DFT results

aluminum monophosphide (AlP) in P4_2/mnm, (100) plane strained biaxially by -1.5% by GFN1-xTB (tight binding) => mean atomic volume 22 Å^3/atom